First-principles data

Q: What does r2SCAN+rVV10 give for Sn<sub>4</sub>Zn<sub>4</sub>K<sub>7</sub>Cs<sub>3</sub>Te<sub>17</sub> in R3m?
A: The total magnetic moment per atom is 0.00 μ_B/atom.

Task: estimate the r2SCANh result for GeTe in R-3m.
Answer: total magnetic moment per atom 0.00 μ_B/atom

Task: estimate the r2SCAN result for Sc<sub>3</sub>Te<sub>2</sub>Se in R-3m (remark: the magnetic order is undecided).
Answer: total magnetic moment per atom 0.06 μ_B/atom

Task: estimate the r2SCANh result for TeSe in P3<sub>1</sub>21.
Answer: mean atomic volume 33.4 Å^3/atom

Task: estimate the HSE06 with independent particles, at long wavelengths result for MnLa<sub>2</sub>BaSeS<sub>4</sub> in I4/mcm (wavelength: 193).
Answer: HSE06 independent-particle refractive index in the long-wavelength limit 2.47 and Δn(ω→0) (IPA on HSE06 bands) 0.033

Q: What does r2SCAN give for Be<sub>10</sub>O<sub>7</sub>N<sub>2</sub> in R3m?
A: The G-modulus is 172 GPa and the Young's modulus (Y) is 409 GPa.

Task: estimate the HSE06 result for Ta<sub>2</sub>Ca<sub>4</sub>O<sub>9</sub> in P-3c1.
Answer: calculated smallest direct gap 6.28 eV

Task: estimate the r2SCAN result for C14 Laves phase Zn<sub>2</sub>Mg.
Answer: total magnetic moment per atom 0.00 μ_B/atom